Computed values

- AlZn (space group #129), neutral zinc-on-aluminum antisite defect (ZnAl), supercell of 32 atoms, under zinc-rich conditions: r2SCAN+rVV10 formation enthalpy 0.17 eV
- Sr2SeBr2, tellurium substituting for bromine (TeBr) in a sheet, 1/14 substitution: SevenNet-l3i5 (machine-learned potential) energy of substitution 2.42 eV
- Fe2YO6 (space group #162): SevenNet-l3i5 (machine-learned potential) incompressibility 65 GPa
- TiCr2 (space group Fd-3m), Y substituting for Ti, 1 in 8: DFT (r2SCAN) lattice parameter along the a axis 6.889 Å, avg. dopant–NN distance (16 neighbors) 2.938 Å, ΔV_atom/V_atom 2.923 %